Computed values

r2SCAN+rVV10 run on Cu2Mg5Ca [Immm, no. 71] finished: density of electronic states g(E) within roughly 0.2 eV on either side of the Fermi level = 0.444 states/eV per atom
HSE06 run on Zn5CdS2Se4 [P1, no. 1], silver atom occupying a zinc lattice site (site 5 of 5), 1 in 10 (remark: doubtful) finished: total magnetization of the cell = 0.000 μ_B, highest spin moment of any atom = 0.000 μ_B
PBEsol run on RhLiRb2H6 [P-3m1, no. 164], (11-20) slab, 5.9 Å film finished: conduction band minimum below the vacuum level = 1.33 eV
WC run on Zr4GeC2S [P-6m2, no. 187], (11-20) slab, 5.0 Å film (remark: doubtful: it includes the strain energy of another functional's geometry) finished: specific surface energy = 2.34 J/m²
r²SCAN run on Ti3Sc [Cmcm, no. 63] finished: average volume per atom = 18.8 Å³ per atom
PBEsol run on Ca2Ga2O5 [Ima2], Co substituting for Ga (4-fold site), 25% Co finished: total magnetization of the cell = 4 μ_B, highest spin moment of any atom = 2.645 μ_B
PBEsol run on InAu2SbBi2, thin (11-20)-oriented layer, about 9 Å thick (on the ordered crystal's own axes), with Sn for the outermost In finished: density of electronic states g(E) within roughly 0.2 eV on either side of the Fermi level = 0.464 states/eV per atom
r2SCAN+D3(BJ) run on AlPd4Mg3 [I4/mmm, no. 139] finished: density of electronic states g(E) within roughly 0.4 eV on either side of the Fermi level = 0.365 states/eV per atom
BEEF-vdW run on LaCN2F [Cmcm], As substituting for N, 1 in 20 finished: computed widest DOS gap near the Fermi level EF = 2.124 eV, computed energy gap between occupied and unoccupied states = 2.124 eV
HSE06 run on AgNiMg2 [P4/mmm, no. 123], (110) slab, 19.5 Å film (remark: doubtful: it includes the strain energy of another functional's geometry) finished: specific surface energy = 1.03 J/m²
LDA run on TiMoSe2Te2 [P3m1] finished: density of electronic states g(E) within roughly 0.4 eV on either side of the Fermi level = 0.504 states/eV per atom
PBEsol run on Mo3Ti [Immm, no. 71], (010) slab, 4.4 Å film finished: vacuum work function = 4.48 eV